| Crystal | Symmetry | Functional | Remark | ΔH_mix relative to GeI2 (P-3m1) and GeBr2 (P-3m1) [meV atom⁻¹] |
|---|---|---|---|---|
| Ge4I5Br3 | Cm | SCAN0 | doubtful: it includes the strain energy of another functional's geometry | 3.460 |